β-Si<sub>3</sub>N<sub>4</sub>(0001) slab terminated by 6.0 NH<sub>2</sub> and 6.0 NH per square nanometer of surface, C atom (in C8H8O2Ru; bonded to H, 2 C and Ru; C-C 1.42 to 1.43 Å, C-Ru 2.16 Å; one of 2 alike) of the adsorbed product of the step Ru(chd)(CO)3 → Ru(chd)(CO)2* + CO (chd = 1,3-cyclohexadiene), adsorbate coverage of 0.67 per nm² / PBEsol ΔSCF on r2SCAN+rVV10 geometries (remark: not checked against measurements; the product may have lower forms) / core-level C 1s binding-energy shift (relative to C bonded to H, 2 C and Ru in gaseous Ru(chd)(CO)3, C-C 1.43 to 1.51 Å, C-Ru 2.22 Å): -1.32 eV
a-SiO<sub>2</sub> with OH coverage of 4.1 nm⁻², C atom (in a molecule with no bond to the surface; bonded to 3 H and N) of intact adsorbed HNEtMe, adsorbate coverage of 0.69 per nm² / HSE06 ΔSCF on r2SCAN+rVV10 geometries (remark: not checked against measurements; one small patch, and a learned potential made the glass; the surface is metastable, as it has a lower form; at best metastable, as a reacted form is lower) / core-level C 1s binding-energy shift (relative to C bonded to 3 H and N in gaseous HNEtMe): 0.11 eV
(NH<sub>2</sub> + H)/AlN(10-10) (one Al-NH<sub>2</sub> bond per top Al, one N-H bond per top N), C atom (in C3H10AlN2O; bonded to 3 H and C; one of 2 alike) of the adsorbed product of the step N-AlMe(OiPr)* + N2H4 → N-Al(OiPr)(NHNH2)* + CH4 (earlier: AlMe2(OiPr) monomer binds at N-H and loses Me as CH4), adsorbate coverage of 1.08 per nm² / r2SCAN ΔSCF on r2SCAN+rVV10 geometries (remark: not checked against measurements; the product may have lower forms) / core-level C 1s binding-energy shift (relative to C bonded to 3 H and C in gaseous AlMe2(OiPr)): -0.97 eV / initial-state part of the C 1s shift (relative to C bonded to 3 H and C in gaseous AlMe2(OiPr)): 0.13 eV / final-state (screening) part of the C 1s shift (relative to C bonded to 3 H and C in gaseous AlMe2(OiPr)): -1.10 eV
TiN(111) slab capped by a complete layer of NH in place of the next N plane, C atom (bonded to 2 H, C and Al; one of 3 alike) of intact adsorbed AlEt3, adsorbate coverage of 1.08 per nm² / PBEsol ΔSCF on r2SCAN+rVV10 geometries (remark: not checked against measurements; an idealized termination; the hole is probably overscreened in this small cell) / core-level C 1s binding-energy shift (relative to C bonded to 2 H, C and Al in gaseous AlEt3, after adding the adsorbate-free surface's work function): -3.10 eV
pristine Ru(0001), C atom (in C14H18Ru; bonded to 2 C and Ru, and to Ru of the surface) of reacted Ru(EtCp)2 (rearranged), adsorbate coverage of 0.99 per nm² / r2SCAN ΔSCF on r2SCAN+rVV10 geometries (remark: not checked against measurements; other products may be lower) / core-level C 1s binding-energy shift (relative to C bonded to H, 2 C and Ru in gaseous Ru(EtCp)2, the higher in binding energy of 2 such, after adding the adsorbate-free surface's work function): -1.06 eV / initial-state part of the C 1s shift (relative to C bonded to H, 2 C and Ru in gaseous Ru(EtCp)2, the higher in binding energy of 2 such, after adding the adsorbate-free surface's work function): 1.80 eV / final-state (screening) part of the C 1s shift (relative to C bonded to H, 2 C and Ru in gaseous Ru(EtCp)2, the higher in binding energy of 2 such, after adding the adsorbate-free surface's work function): -2.86 eV
SiO<sub>2</sub> on the basal planes of 4H-SiC, C atom (bonded to 1 C at 1.57 Å and 3 Si at 1.92 to 1.94 Å; 1.7 Å from the defect's centre; 5.9 Å into the 4H-SiC from the interface at the C face (000-1) of 4H-SiC) at a Si vacancy (charge +1; spin moment 1 μB; 6.4 Å into the 4H-SiC from the interface at the C face (000-1) of 4H-SiC) in a stack / HSE06 ΔSCF (remark: atoms' shifts narrowly missed their lab check; one small model of the interface; the mean of any spin-split line; atoms move off their sites) / core-level C 1s binding-energy shift (relative to the mean line inside the 4H-SiC without the defect): 1.12 eV
hydroxylated bixbyite In2O3(111), with 3.4 bridging OH per nm², C atom (in C6H18HfN3; bonded to 3 H and N; one of 6 alike) of the adsorbed product of the step O-H* + Hf(NMe2)4 → O-Hf(NMe2)3* + HNMe2, coverage 0.56 per nm² / HSE06 ΔSCF on r2SCAN+rVV10 geometries (remark: not checked against measurements; the product may have lower forms) / core-level C 1s binding-energy shift (relative to C bonded to 3 H and N in gaseous Hf(NMe2)4, a mean over 8 such atoms): -1.37 eV
a-InGaZnO<sub>4</sub> with OH coverage of 6.9 nm⁻², C atom (bonded to 3 F and C; one of 2 alike) of intact adsorbed hexafluoroacetylacetone (enol), adsorbate coverage of 0.86 per nm² / HSE06 ΔSCF on r2SCAN+rVV10 geometries (remark: not checked against measurements; one small patch, and a learned potential made the glass; the surface is metastable, as it has a lower form; at best metastable, as a reacted form is lower; a bond of the surface opens) / core-level C 1s binding-energy shift (relative to C bonded to 3 F and C in gaseous Hhfac, a mean over 2 such atoms): -1.66 eV
α-Al2O3 (space group R-3c), C on Al's site next to Ca on Al's site, charge 0, atom: C with 3 O at 1.25 to 1.33 Å and 1 Ca at 2.99 Å, part of the defect / PBEsol ΔSCF on r2SCAN geometries (remark: such values missed their lab check; less sure, as charge may have moved towards the hole) / core-level C 1s binding-energy shift (relative to C on Al's site at charge +1): -0.50 eV
pristine Co(0001), C atom (bonded to H and 2 C, and to 2 Co of the surface) of intact adsorbed MgCp2, adsorbate coverage of 1.19 per nm² / r2SCAN ΔSCF on r2SCAN+rVV10 geometries (remark: not checked against measurements; partly dissociated, with a bond stretched by over 18%; at best metastable, as a reacted form is lower) / core-level C 1s binding-energy shift (relative to C bonded to H, 2 C and Mg in gaseous MgCp2, after adding the adsorbate-free surface's work function): -0.32 eV / initial-state part of the C 1s shift (relative to C bonded to H, 2 C and Mg in gaseous MgCp2, after adding the adsorbate-free surface's work function): 2.32 eV / final-state (screening) part of the C 1s shift (relative to C bonded to H, 2 C and Mg in gaseous MgCp2, after adding the adsorbate-free surface's work function): -2.64 eV
bare W(110), C atom (in C5H13O2Si; bonded to 3 H and C) of reacted Si(nPr)(OMe)3 (split into C5H13O2Si (on W) and CH3O (on W)), coverage 0.67 per nm² / RPBE ΔSCF on r2SCAN+rVV10 geometries (remark: not checked against measurements; other products may be lower; the hole is probably overscreened in this small cell; a charge-transfer final state, so the main line may lie higher) / core-level C 1s binding-energy shift (relative to C bonded to 3 H and C in gaseous Si(nPr)(OMe)3, after adding the adsorbate-free surface's work function): -0.24 eV
adsorbate-free cubic-phase TaN(100) with structural distortion, C atom (bonded to H, 2 C and Zr; one of 5 alike) of intact adsorbed ZrCp(NMe2)3, adsorbate coverage of 0.65 per nm² / r2SCAN ΔSCF on r2SCAN+rVV10 geometries (remark: not checked against measurements; the thin slab distorts; the surface is metastable, as it has a lower form; the slab is probably too thin, so it may be 0.4 eV off; the hole is probably overscreened in this small cell; a charge-transfer final state, so the main line may lie higher) / core-level C 1s binding-energy shift (relative to C bonded to H, 2 C and Zr in gaseous ZrCp(NMe2)3, after adding the adsorbate-free surface's work function): -1.16 eV / final-state (screening) part of the C 1s shift (relative to C bonded to H, 2 C and Zr in gaseous ZrCp(NMe2)3, after adding the adsorbate-free surface's work function): -2.04 eV
4H-SiC (space group P63mc), Ga on Si's site next to O on C's site, 4H polytype, charge -1, on the C site with 4 Si at 1.89 Å and the Si site with 4 C at 1.89 to 1.90 Å, atom: C with 3 Si at 1.84 to 1.85 Å and 1 Ga at 1.98 Å, 2.0 Å from the defect / PBEsol ΔSCF on r2SCAN geometries (remark: such values missed their lab check) / core-level C 1s binding-energy shift (relative to the same site in the perfect crystal): -0.83 eV / core-level C 1s binding-energy shift (relative to the mean over C's sites in the perfect crystal): -0.81 eV
p(2×2) asymmetric-dimer phase of clean Si<sub>0.5</sub>Ge<sub>0.5</sub>(100), C atom (bonded to O, and to Si of the surface) of intact adsorbed CO, adsorbate coverage of 0.82 per nm² / PBEsol ΔSCF on r2SCAN+rVV10 geometries (remark: not checked against measurements; one random arrangement of the alloy; less sure, as electrons probably drifted into a level that the hole pulls down) / core-level C 1s binding-energy shift (relative to C bonded to O in gaseous CO): -5.01 eV
pristine Al(111), C atom (in C4H10Ga; bonded to 3 H and C; one of 2 alike) of reacted GaEt3 (split into C4H10Ga (on Al) and C2H5 (on Al)), adsorbate coverage of 0.91 per nm² / RPBE ΔSCF on r2SCAN+rVV10 geometries (remark: not checked against measurements; other products may be lower) / core-level C 1s binding-energy shift (relative to C bonded to 3 H and C in gaseous GaEt3, after adding the adsorbate-free surface's work function): -1.55 eV
bare monoclinic HfO2(-111), C atom (in C12H10Co2O6; bonded to 3 C and Co) of reacted dicobalt hexacarbonyl tert-butylacetylene (rearranged), coverage 0.76 per nm² / HSE06 ΔSCF on r2SCAN+rVV10 geometries (remark: not checked against measurements; other products may be lower; less sure, as electrons probably drifted into a level that the hole pulls down) / core-level C 1s binding-energy shift (relative to C bonded to 2 C and 2 Co in gaseous CCTBA): 0.17 eV
Mo(110), with half a layer of O in threefold hollows (2×1), C atom (bonded to H and 2 C, and to Mo of the surface) of intact adsorbed (benzene)(1,3-cyclohexadiene)ruthenium, coverage 0.89 per nm² / r2SCAN ΔSCF on r2SCAN+rVV10 geometries (remark: not checked against measurements; partly dissociated, with a bond stretched by over 18%; at best metastable, as a reacted form is lower) / core-level C 1s binding-energy shift (relative to C bonded to H, 2 C and Ru in gaseous Ru(C6H6)(chd), a mean over 6 such atoms, after adding the adsorbate-free surface's work function): -1.32 eV / initial-state part of the C 1s shift (relative to C bonded to H, 2 C and Ru in gaseous Ru(C6H6)(chd), a mean over 6 such atoms, after adding the adsorbate-free surface's work function): 1.24 eV / final-state (screening) part of the C 1s shift (relative to C bonded to H, 2 C and Ru in gaseous Ru(C6H6)(chd), a mean over 6 such atoms, after adding the adsorbate-free surface's work function): -2.56 eV
clean CoSi<sub>2</sub>(111) with the surface stacking sequence Si/Co/Si, C atom (bonded to 3 H and N; C-N 1.49 Å; one of 5 alike) of intact adsorbed Al(NMe2)3, adsorbate coverage of 0.91 per nm² / PBEsol ΔSCF on r2SCAN+rVV10 geometries (remark: not checked against measurements) / core-level C 1s binding-energy shift (relative to C bonded to 3 H and N in gaseous Al(NMe2)3, after adding the adsorbate-free surface's work function): -0.41 eV
pristine Ta(110), C atom (bonded to O and 2 C, and to Ta of the surface) of intact adsorbed acetylacetone (enol), adsorbate coverage of 0.81 per nm² / PBEsol ΔSCF on r2SCAN+rVV10 geometries (remark: not checked against measurements) / core-level C 1s binding-energy shift (relative to C bonded to O and 2 C in gaseous Hacac, 1.31, 1.38 and 1.49 Å from its heavy neighbours, after adding the adsorbate-free surface's work function): -2.28 eV
hydroxylated hexagonal La<sub>2</sub>O<sub>3</sub>(0001) (10.0 OH/nm²), C atom (in C9H24HfN3; bonded to 3 H and C; one of 3 alike) of the adsorbed product of the step O-H* + Hf(NEtMe)4 → O-Hf(NEtMe)3* + HNEtMe, adsorbate coverage of 0.83 per nm² / r2SCAN ΔSCF on r2SCAN+rVV10 geometries (remark: not checked against measurements; one of several forms of this termination; the surface is metastable, as it has a lower form; the product may have lower forms; a little less sure, as it converged slowly) / core-level C 1s binding-energy shift (relative to C bonded to 3 H and C in gaseous Hf(NEtMe)4): -1.25 eV / final-state (screening) part of the C 1s shift (relative to C bonded to 3 H and C in gaseous Hf(NEtMe)4): -0.80 eV
bare anatase TiO2(101), C atom (bonded to 2 C and N) of intact adsorbed aniline, coverage 0.86 per nm² / PBEsol ΔSCF on r2SCAN+rVV10 geometries (remark: not checked against measurements) / core-level C 1s binding-energy shift (relative to C bonded to N and 2 C in gaseous aniline): -0.11 eV
bare β-Ga<sub>2</sub>O<sub>3</sub> (010) surface, C atom (bonded to H and 2 C) of intact adsorbed hexafluoroacetylacetone (enol), adsorbate coverage of 0.73 per nm² / HSE06 ΔSCF on r2SCAN+rVV10 geometries (remark: not checked against measurements; the surface is metastable, as it has a lower form; at best metastable, as a reacted form is lower; a bond of the surface opens) / core-level C 1s binding-energy shift (relative to C bonded to H and 2 C in gaseous Hhfac): -0.91 eV
bare Si(100), with buckled dimers (p(2×2)), C atom (bonded to 3 H and N; one of 4 alike) of intact adsorbed Hf(NEtMe)4, coverage 0.42 per nm² / PBEsol ΔSCF on r2SCAN+rVV10 geometries (remark: not checked against measurements) / core-level C 1s binding-energy shift (relative to C bonded to 3 H and N in gaseous Hf(NEtMe)4, a mean over 4 such atoms): 0.08 eV
bare Rh(111), C atom (bonded to 3 H and Si; one of 3 alike) of intact adsorbed SiMe3(OH), coverage 1.01 per nm² / PBEsol ΔSCF on r2SCAN+rVV10 geometries (remark: not checked against measurements) / core-level C 1s binding-energy shift (relative to C bonded to 3 H and Si in gaseous SiMe3(OH), after adding the adsorbate-free surface's work function): -0.82 eV